Calculations on a Zr atom (in C7H11NZr; bonded to N and 5 C, and to 2 O of the surface) of the adsorbed product of the step O-H* + O-Zr(C5H5)(NMe2)2* → (O)2Zr(C5H5)(NMe2)* + HNMe2 (earlier: ZrCp(NMe2)3 binds at O-H and loses NMe2 as HNMe2) on amorphous SiO2 with 4.1 OH per nm² (coverage 0.69 per nm²) with PBEsol ΔSCF on r²SCAN+rVV10 geometries (remark: its lab check passed, but had no case like this; one small patch, and a learned potential made the glass; the surface is metastable, as it has a lower form; its calibration, in a metal, may not carry over; the product may have lower forms; less sure for a transition metal in a compound) yield a core-level Zr 3d5/2 binding energy (from the vacuum level of the adsorbate-free surface, calibrated to one measured line) of 187.23 eV.